Compound	Method	Remark	Result
film of LuNbO4 (010) on GeAsSe (001)	r2SCAN+rVV10	-	work of separation 0.43 J/m²; shortest distance across 3.03 Å; interface dipole 0.53 eV
Mg5Ga2 in contact with β-Ga2O3 (010)	r2SCAN with HSE06 band edges	this method failed its lab check	electron barrier 0.07 eV; hole barrier 4.11 eV
P4/nmm LaOCl(001) on C2/m SrBi2O4(100)	r2SCAN+rVV10	-	work of separation 0.23 J/m²; shortest distance across 3.49 Å; interface dipole 0.24 eV
RbH (100) on a MgO (100) substrate	r2SCAN+rVV10 with HSE06 band edges	-	valence offset (film less substrate) 0.78 eV; conduction offset (film less substrate) -2.01 eV
film of SiGe (110) on BeTe (110)	r2SCAN+rVV10	-	work of separation 1.74 J/m²; shortest distance across 2.24 Å; interface dipole 0.57 eV
film of Sr3SnO (111) on CaMg2Sb2 (0001)	r2SCAN+rVV10	this method failed a lab check: work of separation	work of separation 1.11 J/m²
I4/mcm Zr2Si(001) on Pnma Pd3B(110)	r2SCAN+rVV10	-	work of separation 4.24 J/m²; shortest distance across 2.45 Å; contact potential -0.94 eV
Si0.25Ge0.75/Si0.5625Ge0.4375 heterostructure, strained to Si0.75Ge0.25 (001)	HSE06+SOC	-	electron barrier from the first layer into the second -0.124 eV; hole barrier from the first layer into the second 0.332 eV; calculated first layer's gap 0.728 eV; calculated second layer's gap 0.936 eV